Calculations on RuV₂ in P3̄m1, no. 164 with DFT (r2SCAN) yield an electronic density of states near the Fermi level (within about 0.2 eV) of 0.715 states/eV per atom and a mean carrier speed at the Fermi energy of 4.342 10⁵ m/s. With DFT (PBEsol), we obtain for S substituting for N in U2N2Te in I4/mmm (1 in 10) a lattice constant a of 3.887 Å, a c lattice constant of 12.38 Å, an average of the 4 shortest interatomic distances from the doping site of 2.485 Å and a ΔV_atom/V_atom of 3.171 %. Calculations on a (0001) slab of Pd₃V in P6₃/mmc, no. 194 (film thickness 8.8 Å) with DFT (r2SCAN) yield a surface energy γ of 1.64 J/m². Calculations on As₆Mg₄NbSb in Cm, no. 8 with hybrid DFT (HSE06) yield an optical absorption threshold at 10 per micron of 1.874 eV, a reflectance (589 nm) of 37.24 %, a refractive index at 589 nm of 3.916, an imaginary part of the refractive index at 589 nm of 0.890, a refractive index at 193 nm of 1.789 and an imaginary part of the refractive index at 193 nm of 2.025. Calculations on a neutral vacant B site (7-fold site) in B₃V in C2/m, no. 12 (24-atom simulation cell) with hybrid DFT (HSE06) yield an electronic density of states near the Fermi level (within about 0.4 eV) of 0.207 states/eV per atom. Calculations on a neutral Ga interstitial in Ca4Ga2Al in R-3m (28-atom cell) with DFT (r2SCAN) yield an electronic density of states near the Fermi level (within about 0.4 eV) of 0.542 states/eV per atom. Calculations on anti-ReO3 Cu₃N with r2SCAN-L yield a calculated width of the largest electronic gap close to E_F of 0.230 eV and a calculated energy gap between occupied and unoccupied states of 0.230 eV. Experimentally, it has an optical gap of 1.92 eV (anti-ReO3, UV-vis absorption). Calculations on N₈Si₃Sn₃ in Cc, no. 9 with revPBE0 yield a mean atomic volume of 13.4 Å3/atom.